DFT results

1. Mn2Pt3Ti (Cmmm): r2SCAN volume 14.9 Å³/atom
2. scheelite-type LuO4V: r2SCAN bulk over shear modulus 2.47, longitudinal sound speed 6.00 km/s, transverse sound speed 3.08 km/s, mean sound speed 3.45 km/s, Debye temperature 457 K, minimum lattice thermal conductivity 1.3 W/(m K)